First-principles data

| Formula | Symmetry | Case | Method | Enthalpy of formation [eV per atom] | experimental value |
|---|---|---|---|---|---|
| La2NbO4 | P4/n | - | DFT (r2SCAN) | -3.17 | - |
| NbPd3Te3 | Amm2 | - | r2SCAN+rVV10 | -0.41 | - |
| VOF | Pmn21 | - | r2SCAN+U | -2.84 | - |
| Ni2Pd5Se4 | P21212 | - | DFT (r2SCAN) | -0.22 | - |
| Li6TiSi | P-4m2 | - | DFT (r2SCAN) | -0.18 | - |
| Cu3Zn3In | P4/nmm | - | DFT (r2SCAN) | -0.08 | - |
| CsK2NaGe2Si2 | Pnma | - | r2SCANh | -0.20 | - |
| V3PdSb3 | Cm | - | r2SCAN+rVV10 | -0.25 | - |
| Ba3V2O7 | I4/mmm | - | r2SCAN+U | -2.91 | - |
| rutile-type ZrO2 | P42/mnm | no spin | DFT (r2SCAN) | -3.68 | ZrO2 (monoclinic, P21/c): formation enthalpy = -1100.6 kJ/mol (298 K) |
| VCu | P4/mmm | - | DFT (r2SCAN) | 0.16 | - |
| Ba2Bi2OSe4 | P21/m | - | DFT (r2SCAN) | -1.50 | - |
| SbAs | Pnma | - | r2SCAN+rVV10 | 0.00 | - |
| V2FeIr | P-3c1 | - | DFT (r2SCAN) | -0.36 | - |
| AcCuO3 | Pm-3m | - | DFT (r2SCAN) | -2.28 | - |
| Fe3TiN4 | I-42m | - | DFT (PBEsol) | -0.53 | - |
| B21C2 | C2/m | - | DFT (r2SCAN) | -0.07 | - |
| CuNbO4 | P21/m | - | DFT (r2SCAN) | -1.96 | - |
| La3Th4Ga3 | P4bm | - | DFT (r2SCAN) | -0.34 | - |
| YCuAlP | P21/m | - | r2SCAN+rVV10 | -1.00 | - |
| ZrW | R-3m | - | DFT (r2SCAN) | -0.01 | - |
| ZrSbAs | P2/m | - | r2SCAN+rVV10 | -0.83 | - |
| SrTh2H6 | P-3m1 | - | DFT (r2SCAN) | -0.59 | - |
| Mo3Mn | Fm-3m | - | DFT (r2SCAN) | 0.13 | - |
| V7Cr3B16 | Pmm2 | - | DFT (r2SCAN) | -0.71 | - |
| YCuTeS | P3m1 | - | r2SCAN+rVV10 | -1.33 | - |
| ScRuIr5SnB | Imm2 | - | DFT (r2SCAN) | -0.44 | - |
| ScS2 | P2/c | - | DFT (r2SCAN) | -1.80 | - |
| CaNiSnN2 | R3m | non-spin-polarized | DFT (r2SCAN) | -0.25 | - |
| CoHf2Se6 | C2/m | - | r2SCAN+rVV10 | -1.12 | - |
| NiV2O5 | C2/c | - | r2SCAN+U | -2.17 | - |
| RuO(PO4) | C2/c | - | DFT (r2SCAN) | -1.67 | - |